Calculated properties

Calculations on TaMoN2 (space group P3m1) with PET-OMAD-S (machine-learned potential) yield a bulk modulus B0 of 332 GPa.